Calculated properties

With PBE, we obtain for BeCN2 (space group I-43m) a mass density of 1.18 g/cc, an energy relative to competing phases of 10 meV/atom and an atomisation energy per atom of 5.99 eV per atom. Calculations on lithium magnesium germanate (space group Pc, monoclinic) with r²SCAN yield a mass density of 3.35 g/cc, an energy relative to competing phases of -15 meV/atom and an atomisation energy per atom of 4.87 eV per atom. With PBE, we obtain for scandium monogermanide (space group Cmcm, orthorhombic) a mass density of 5.06 g/cc, an energy relative to competing phases of -37 meV/atom, an atomisation energy per atom of 4.76 eV per atom and a density of states at the Fermi energy of 0.52 per eV per atom. Calculations on LiFe2F5 (space group Cmcm, orthorhombic) with r2SCAN+U yield a mass density of 3.46 g/cc and an energy relative to competing phases of 65 meV/atom. With r²SCAN, we obtain for MgMnGa (space group P2_1/m, monoclinic) a mass density of 4.80 g/cc, an energy relative to competing phases of 17 meV/atom, an atomisation energy per atom of 2.75 eV per atom and a density of states at the Fermi energy of 0.29 per eV per atom. With r2SCAN+rVV10, we obtain for Li2AuBi (space group F-43m, cubic) a mass density of 9.25 g/cc, an energy relative to competing phases of 15 meV/atom, an atomisation energy per atom of 2.85 eV per atom and a density of states at the Fermi energy of 0.10 per eV per atom. Calculations on LiCoV2O7 (space group C2, monoclinic) with r2SCAN+U yield a mass density of 3.83 g/cc and an energy relative to competing phases of 26 meV/atom. Calculations on barium selenite (space group P2_1/m, monoclinic) with PBE yield a mass density of 4.82 g/cc, an energy relative to competing phases of -152 meV/atom and an atomisation energy per atom of 4.68 eV per atom. With PBE, we obtain for PrAsTe (space group Pnma, orthorhombic) a mass density of 6.79 g/cc and an energy relative to competing phases of -71 meV/atom. Calculations on chalcopyrite cadmium germanium diphosphide with r²SCAN yield a mass density of 4.57 g/cc, an energy relative to competing phases of -18 meV/atom and an atomisation energy per atom of 3.10 eV per atom. When it is measured, the density is 4.48 g/cm³ (chalcopyrite). Calculations on Cs3Sb7 (space group R3c, rhombohedral) with r2SCAN+rVV10 yield a mass density of 4.56 g/cc, an energy relative to competing phases of 31 meV/atom and an atomisation energy per atom of 2.56 eV per atom. With r2SCAN+rVV10, we obtain for antifluorite dipotassium telluride a mass density of 2.55 g/cc, an energy relative to competing phases of -159 meV/atom and an atomisation energy per atom of 2.65 eV per atom. In the lab, it shows a density of 2.52 g/cm³ (fluorite, pycnometric) and a cohesive energy of 2.52 eV per atom (heats of formation).